Calculated properties

Task: estimate the PET-OMat-S (machine-learned potential) result for TiAgZnGa (Pmmm, orthorhombic).
Answer: formation enthalpy -0.2 eV atom⁻¹

Q: What does PET-OMAD-S (machine-learned potential) give for Ga2S2Se (I4_1md, tetragonal)?
A: The compression modulus is 27 GPa.

Q: What does r2SCAN meta-GGA give for K4H2ClBr (P2/m, monoclinic) (at 2 GPa)?
A: The maximum first-shell bond length around potassium is 3.119 Å and the relative change in volume ΔV/V0 is -10.33 %.

Task: estimate the MACE-MPA-0 (machine-learned potential) result for ScPdCuZn (F-43m, cubic).
Answer: Voigt–Reuss–Hill shear modulus 20.79 GPa, Young's modulus (Voigt–Reuss–Hill average) 58.15 GPa, C11 103.0 GPa, C12 91.39 GPa, C44 45.23 GPa and Poisson's ratio (Voigt–Reuss–Hill average) 0.398

Q: What does GGA-PBEsol give for Pb2Zn3S2Te3 (R3m, rhombohedral)?
A: The directional harmonic mean hole mass ⟨1/mh*⟩⁻¹ is 0.317 m0.

Q: What does HSE06 hybrid DFT give for Ni7Ge (Fm-3m, cubic) (remark: doubtful)?
A: The softest optical mode frequency at q = 0 (negative if unstable) is 139.9 cm⁻¹.

Task: estimate the GGA-PBEsol result for SrO3 (Aea2, orthorhombic) (+3% shear strain between [100] and [010]).
Answer: energy difference ΔE with respect to the unstrained lattice 1.253 meV per atom and τ_shear 0.955 GPa

Task: estimate the GGA-PBEsol result for CdIr2Sn2 (P-3m1) (+2% biaxial strain in the (0001) plane).
Answer: softest optical mode frequency at q = 0 (negative if unstable) 73.61 cm⁻¹

Task: estimate the r2SCAN+SOC result for Zr2Cd3 (P4/nmm, tetragonal).
Answer: volume per atom 21 Å^3/atom

Task: estimate the GGA-PBEsol result for Ba2Zn3Sn (Pmm2, orthorhombic).
Answer: vL (polycrystal) 3.252 km/s, shear sound speed (polycrystalline) 1.764 km/s and elastic-constant Debye temperature TD 190.9 K

Task: estimate the r2SCAN+D3(BJ)-ATM result for BaLa3Pd (I4mm, tetragonal).
Answer: mean density of states in a window of roughly ±0.2 eV centred on EF 1.625 states/eV per atom

Task: estimate the HISS result for Ir2Ag5 (C2/m, monoclinic).
Answer: volume per atom 17 Å^3/atom